First-principles data

Compound & Case & Theory & Remark & Result \\
\hline
elementary step CCHCCCHCHCC* + * → CHCCCHCHCC* + C* on Rh(100) & - & RPBE//rev-vdW-DF2 & not checked against measurements & reaction energy E_rxn, non-interacting separate adsorbates -0.35 eV \\
amorphous Si40C44H60 (SiC:H, [H] = 42 at.%) & reaction Si-H + H2S → Si-SH + H2 of one molecule with one Si-H bond, one representative scissile bond of 1.49 Å, first coordination shells: 2 H and 2 C around the attacked Si, 1 Si around the leaving H & r²SCAN on r²SCAN+rVV10 geometries & the same calculation in r2SCAN+rVV10 missed its lab check on reaction energies; the glass is a bond-switching model & reaction energy (relative to the gas-phase molecule and pristine glass, by-product in the gas phase, negative if exothermic) 0.49 eV \\
non-crystalline MgSiO3 & reaction Mg-O + NH3 → Mg-NH2 + H-O of one molecule with one Mg-O bond, for cleavage of one typical Mg–O bond of length 2.09 Å, Mg center bound to 5 O, departing O bound to 1 Si and 3 Mg, angles at O of 91°, 95° and 104° to the bond & rev-vdW-DF2 on r²SCAN+rVV10 geometries & the same calculation in r2SCAN+rVV10 missed its lab check on reaction energies; a learned potential made the glass; other bonds change too; the search is unsure in glasses with a metal & energy of reaction from the separated gas molecule and glass, negative when energetically favored 2.27 eV \\
the reaction AlH3F* → AlH2F* + H* on Al/Ru-terminated RuAl(110) & - & r²SCAN+rVV10//rev-vdW-DF2 & this method puts whole depositions too far uphill; the slab's lower magnetic state isn't used & reaction energy E_rxn, non-interacting separate adsorbates -1.15 eV \\
*CH2 → *CH + *H over Ir(100) & - & rev-vdW-DF2 & not checked against measurements & reaction energy E_rxn, non-interacting separate adsorbates -0.81 eV \\
surface reaction CH3C(O)CC(CH3)O* → CH3CCC(CH3)O* + O* on RhAl (110), Al/Rh-terminated, carrying 5.9 O per nm² beforehand & supercell area of 1.01 nm² & optB88-vdW//rev-vdW-DF2 & not checked against measurements; the surface itself rearranges & reaction energy E_rxn, non-interacting separate adsorbates -0.47 eV \\
α-cristobalite SiO2(101) terminated by 4.9 non-geminal single silanol groups per nm² & reaction O-Ru(C5H5)* + H2O → O-Ru(OH)* + CpH (co-reactant's ligand exchange; following O-H* + RuCp2 → O-Ru(C5H5)* + CpH; the grafted Ru is bonded to one O and one OH of the surface), 1.63 nm² supercell & RPBE//r²SCAN+rVV10 & not checked against measurements; the product has a lower form & energy of reaction between isolated reactants and isolated products 2.32 eV; E_rxn with the gaseous product still adsorbed, relative to the separated reactants 0.34 eV; E_des (product) 1.98 eV \\
dissociation of adsorbed SiHBr3 into adsorbed SiHBr2 and Br on Mo/Si-terminated tetragonal MoSi2(110) & - & r²SCAN+rVV10//rev-vdW-DF2 & not checked against measurements & reaction energy E_rxn, non-interacting separate adsorbates -0.39 eV \\
Si(111):H (1 H per top Si) & etch step (*Si)SiBr3 + H(g) → *Si• + SiHBr3(g) (H• breaking the last Si-Si back bond), cell area 1.15 nm² & HSE06-D3(BJ)//r²SCAN+rVV10 & not checked against measurements & E(separated products) − E(separated reactants) -0.47 eV; energy of reaction from infinitely separated reactants to surface-bound products prior to desorption -0.99 eV; energy required to desorb the volatile reaction product 0.52 eV \\
Ru(10-10) with 6.5 Cl per nm² on its terrace & etch step *RuCl3 + *Cl → RuCl4(g) (the Ru is an adatom, and takes Cl from the terrace), 0.92 nm² cell & rev-vdW-DF2//r²SCAN+rVV10 & not checked against measurements; its electronic state is in doubt; r2SCAN+rVV10's magnetism here may be an artefact & ΔE to the adsorbed final state, prior to desorption 0.11 eV \\
the reaction Sc(CH3NCH2)* → Sc* + CH3NCH2* on Sc/Si-terminated ScSi(010) (axes c < a < b) & - & rev-vdW-DF2 & this method puts whole depositions too far uphill & reaction energy E_rxn, non-interacting separate adsorbates 1.58 eV \\
non-crystalline SnO2 & reaction Sn-O + CH3OH → Sn-OCH3 + H-O of one molecule with one Sn-O bond, one scissile bond of 1.93 Å selected for a low-lying transition state, with 5 O around the target Sn and 2 Sn around the leaving O, whose other bond is at 141° to it & r²SCAN+rVV10 & this method missed its lab check on reaction energies; a learned potential made the glass; other bonds change too; the search is unsure in glasses with a metal; the attacked bond doesn't fully break & energy of reaction from the separated gas molecule and glass, negative when energetically favored 0.61 eV \\
*Hf(NH2)I → *Hf(NH2) + *I on the Hf/N-terminated HfN(100) facet & - & optB88-vdW//rev-vdW-DF2 & this method puts whole depositions too far uphill & reaction energy E_rxn, non-interacting separate adsorbates 0.86 eV \\
decomposition of surface-bound H2O to surface-bound OH and H on Mo(321) with 3.0 coadsorbed (CH3)3CN per nm² & supercell area of 1.67 nm² & RPBE//rev-vdW-DF2 & not checked against measurements; the layer rearranges into a lower form than its reference; the layer has a lower arrangement that the search missed; the search may have missed a lower arrangement of the layer & reaction energy E_rxn, non-interacting separate adsorbates -1.66 eV \\
(100) germanium with a 2×1 dimer reconstruction and every dimer atom singly H-terminated & etch step (*Ge)2(*GeH)Ge• + HF(g) → (*Ge)2(*GeH)GeF + H(g) (the dangling bond taking F from HF), cell area 1.28 nm² & RPBE//r²SCAN+rVV10 & not checked against measurements & E(separated products) − E(separated reactants) 1.29 eV \\
the reaction SiClI* → SiCl* + I* on Si/Ti-terminated Ti5Si3(0001) & - & rev-vdW-DF2 & not checked against measurements; the program warned about an electronic state & reaction energy E_rxn, non-interacting separate adsorbates -0.87 eV \\